Computed values

* ordered Sn0.5Ge0.5 (Fmmm), shear strain of +3.6% between the [100] and [010] directions: r²SCAN average nearest-neighbor distance 2.697 Å, min. Ge–1NN distance 2.575 Å, largest Ge–ligand distance in the first coordination shell 2.833 Å